DFT results

We ran r²SCAN on an In atom (bonded to 4 O; 2.66 Å from the defect) at interstitial H (charge +1; as a hydroxyl; nearest metals Ga at 2.4 Å, In at 2.7 Å, Ga at 2.8 Å, Zn at 2.9 Å and In at 3.5 Å) in underdense amorphous InGaZnO4 of density 5.53 g/cm³ (remark: such values missed their lab check, which had only other elements; a learned potential made the glass) and found that its indium-115 quadrupolar coupling C_Q is 242 MHz and its quadrupolar asymmetry parameter ηQ is 0.49.